DFT results

The recoil ejection of F from the surface of (2×1)-reconstructed Si(100) surface with one Cl per dimer atom, of which 0.8 per nm² are then replaced with F (primary knock-on atom F, 0.44 Å deeper than the outermost atom, 1 F–Si bond to the slab, directed along the normal toward vacuum, 1.18 nm² cell, 0 K) was studied in r2SCAN molecular dynamics (remark: this method missed its lab check on differences between elements' cohesive energies; from the kinematics of one elastic head-on hit from behind, so not a sputtering threshold), where its E_min for He ions to deliver the threshold recoil equals 11.7 eV, its E_min for Ne ions to deliver the threshold recoil equals 6.74 eV, its E_min for Ar ions to deliver the threshold recoil equals 7.71 eV, its E_min for Kr ions to deliver the threshold recoil equals 11.2 eV, its E_min for Xe ions to deliver the threshold recoil equals 15.3 eV and its knock-on threshold (incident electron energy) equals 55.4 keV.
Within DD-r2SCAN, the nitrogen–fluorine complex (NO–FO) in ferroelectric orthorhombic hafnium dioxide (most stable configuration of each charge state) (remark: its two charges lie on unlike sites or axes; not checked against measurements) is found to have a (+1/0) charge transition level above the VBM of 2.26 eV, a pressure coefficient of the (+1/0) transition level relative to the valence band maximum of 0 meV/GPa and a pressure coefficient of the (+1/0) transition level relative to the conduction band, as depth below the CBM of 12 meV/GPa.
C16 NiZr2 (r2SCAN lattice parameters and atomic positions) was studied in r2SCAN + Boltzmann transport with a constant relaxation time (remark: this method missed its lab check on Hall coefficients for a constant mean free path; the mean Hall coefficient's sign depends on the scattering that is assumed), where its ordinary RH (B ∥ a, B → 0, 295 K) equals 1.42 ×10⁻¹⁰ m³/C, its low-field ordinary Hall coefficient RH at 295 K for B ∥ c equals -4.08 ×10⁻¹⁰ m³/C and its directionally averaged low-field Hall coefficient R0 at T = 295 K equals -0.412 ×10⁻¹⁰ m³/C.
Within ωB97M-V//PBE0-D3(BJ), the gas-phase reaction Ta(tBu)Cl4 → TaHCl4 + Me2C=CH2 (remark: not checked against measurements) is found to have a ΔH‡_298K for a single step of 88.2 kJ/mol, a ΔG‡ (298 K, 1 bar), one step of 94 kJ/mol, a ΔG‡ (500 K, 1 bar), one step of 98 kJ/mol and a ΔG‡ (700 K, 1 bar), one step of 102 kJ/mol.